compound  functional  remark  calculated E_Tauc [eV]
a-Ge7Sb54Te25Se14  r²SCAN with HSE06's shift  a learned potential made the glass; this method failed a lab check: Tauc gap, between like materials  0.435